Simulation summary

| Crystal | System | Method | Remark | Initial-state part of the Ta 4f7/2 shift (relative to Ta bonded to 5 N in gaseous Ta(NMe2)5) [eV] |
|---|---|---|---|---|
| Ge(100)-(2×1):H with H–Ge–Ge–H dimers | Ta atom (in C8H24N4Ta; bonded to 4 N, and to Ge of the surface) of the adsorbed product of the step Ge-H* + Ta(NMe2)5 → Ge-Ta(NMe2)4* + HNMe2, coverage 0.78 per nm² | r2SCAN ΔSCF on r2SCAN+rVV10 geometries | not checked against measurements; the product may have lower forms; less sure for a transition metal in a compound | 1.68 |